vitreous SiO$_{2}$, reaction Si-O + NH3 → Si-NH2 + H-O of one molecule with one Si-O bond, at the bond giving the lowest saddle point located by rev-vdW-DF2 on r2SCAN+rVV10 geometries (remark: barely checked against measurements; a learned potential made the glass; probably about 0.2 eV too low, to judge by coupled cluster on molecules) → ΔE‡ relative to the molecule's lowest minimum beside the bond 0.52 eV